First-principles data

Sb_Hf in a-Hf41Si11N48, unweighted average over sites; RPBE on r2SCAN geometries (remark: not checked against measurements; a learned potential made the glass; sites were chosen for an easy hop of the host's atom); ΔE‡ for the hop into a neighboring Hf vacancy: 0.92 eV